Calculated properties

Be2SnGeAs4 (space group I-4, No. 82) by r²SCAN -> coefficient of thermal expansion (CTE) in the a direction at 300 K 6.0 ppm/°C, thermal expansion coefficient along the b axis at 300 K 6.0 ppm/°C, c-axis CTE at 300 K 7.1 ppm/°C
VS (space group P63/mmc, No. 194) by r²SCAN -> coefficient of thermal expansion (CTE) in the a direction at 300 K 10.0 ppm/°C, thermal expansion coefficient along the b axis at 300 K 10.0 ppm/°C, c-axis CTE at 300 K 10.3 ppm/°C
LaSi3N5 (space group P212121, No. 19) by r²SCAN -> coefficient of thermal expansion (CTE) in the a direction at 300 K 4.8 ppm/°C, thermal expansion coefficient along the b axis at 300 K 1.0 ppm/°C, c-axis CTE at 300 K 6.3 ppm/°C
1T-SnSe2 by r2SCAN+rVV10 -> coefficient of thermal expansion (CTE) in the a direction at 300 K 9.9 ppm/°C, thermal expansion coefficient along the b axis at 300 K 9.9 ppm/°C, c-axis CTE at 300 K 13.1 ppm/°C
Y3ScO6 (space group R-3) by r²SCAN -> coefficient of thermal expansion (CTE) in the a direction at 300 K 7.2 ppm/°C, thermal expansion coefficient along the b axis at 300 K 7.2 ppm/°C, c-axis CTE at 300 K 5.1 ppm/°C
GaAl3O6 (space group P-1) by r²SCAN -> coefficient of thermal expansion (CTE) in the a direction at 300 K 5.1 ppm/°C, thermal expansion coefficient along the b axis at 300 K 6.0 ppm/°C, c-axis CTE at 300 K 3.2 ppm/°C
Ba(BF4)2 (space group C2/m) by r²SCAN -> coefficient of thermal expansion (CTE) in the a direction at 300 K 8.1 ppm/°C, thermal expansion coefficient along the b axis at 300 K 10.2 ppm/°C, c-axis CTE at 300 K 48.0 ppm/°C
Si3C (space group P-4m2, No. 115) by r²SCAN -> coefficient of thermal expansion (CTE) in the a direction at 300 K 2.5 ppm/°C, thermal expansion coefficient along the b axis at 300 K 2.5 ppm/°C, c-axis CTE at 300 K 4.0 ppm/°C